Computed values

formula; symmetry; system; method; average electron effective mass [m_0]
lanthanum platinum oxide (La4PtO8); No. 65; at a pressure of 6 GPa; PBEsol; 0.56
Na2LiSbSe4; No. 82; -; LDA; 0.71
barium palladium sulfide (BaPdS2); No. 63; (001) plane strained biaxially by -2%; TASK; 0.71
magnesium lead zinc selenide (MgPbZnSe3); No. 186; at a pressure of 6 GPa; vdW-DF-cx; 0.51